DFT results

We ran r²SCAN on Ni<sub>21</sub>Mo<sub>2</sub>B<sub>7</sub> (Fm-3m, #225) and found that its shear modulus is 100 GPa and its modulus of elasticity in tension is 266 GPa. When Ca<sub>2</sub>SiB<sub>2</sub>O<sub>7</sub> (P-42<sub>1</sub>m, #113) is calculated with r²SCAN, the shear modulus is 94 GPa and the modulus of elasticity in tension is 235 GPa.